DFT results

crystal; system; method; ΔE vs. the undeformed cell [meV per atom]; mean in-plane stress (negative in compression) [GPa]
pseudobrookite MgTi2O5; +1% equibiaxial strain in (001); GGA-PBE; 2.324; 3.419